Simulation summary

MgTiRhIn [P4mm]
functional: r2SCAN
average volume per atom: 17.7 Å³/atom